Simulation summary

## Si(100)-(2×1):F with one F per dimer atom, etch step (*Ge)2(*GeF)SiF + HF(g) → (*Ge)(*GeF)SiF2 + *GeH (HF breaking the Si-Ge back bond; Ge in place of three of the site's Si neighbours), cell area 1.18 nm²
r²SCAN+rVV10 results
ZPE(TS) − ZPE(adsorbed reactant): -0.08 eV
ZPE correction to ETS (referenced to the separated reactants): -0.03 eV
ΔE_ZPE of adsorption into the pre-reaction state: 0.05 eV
zero-point energy correction to the reaction energy relative to the separated reactants: 0.02 eV